First-principles data

At the rev-vdW-DF2 level, an ordered monolayer of the thiol C6H6S (R-SH → RS* + H*, R = phenyl, H* on a surface anion) on pristine MgO(100) (2-molecule cell, 4.55 molecules/nm²) (remark: this kind of calculation missed its lab check; such tilts were far too large; protons moved, so the layer isn't quite the equation's product) shows an average chain tilt angle with respect to the surface normal of 40 deg. At the rev-vdW-DF2 level, an ordered monolayer of the phosphonic acid C7H9O3P (R-PO(OH)2 → RPO3H* + H*, R = benzyl, H* on a surface anion) on bare monoclinic WO3(001) (3.69 molecules per nm², 2 per cell) (remark: this kind of calculation missed its lab check; such tilts were far too large; protons moved, so the layer isn't quite the equation's product) shows an average chain tilt angle with respect to the surface normal of 28 deg. According to rev-vdW-DF2, an ordered monolayer of the carboxylic acid C13H26O2 (R-COOH → RCOO* + H*, R = dodecyl, H* on a surface anion) on unpassivated (110) face of rutile-structured TiO2 (2-molecule cell, 3.49 molecules/nm²) (remark: this kind of calculation missed its lab check; sensitive to the slab's thickness; such tilts were far too large) has an average chain tilt angle with respect to the surface normal of 50 deg. According to rev-vdW-DF2, an ordered monolayer of the thiol C6H6S (R-SH → RS* + H*, R = phenyl, H* on a surface anion) on bare tetragonal SrTiO3(001), SrO-ended (2-molecule cell, 2.2 molecules/nm²) (remark: this kind of calculation missed its lab check; such tilts were far too large) has an average chain tilt angle with respect to the surface normal of 80.5 deg. At the rev-vdW-DF2 level, an ordered monolayer of the sulfonic acid C8H18O3S (R-SO3H → RSO3* + ½ H2, R = octyl) on pristine TiN(100) (2-molecule cell, 3.2 molecules/nm²) (remark: this kind of calculation missed its lab check; such tilts were far too large) shows an average chain tilt angle with respect to the surface normal of 57.5 deg. At the rev-vdW-DF2 level, an ordered monolayer of the carboxylic acid C8H8O2 (R-COOH → RCOO* + ½ H2, R = benzyl) on pristine Ir(111) (2-molecule cell, 3.93 molecules/nm²) (remark: this kind of calculation missed its lab check; such tilts were far too large) shows an average chain tilt angle with respect to the surface normal of 57 deg.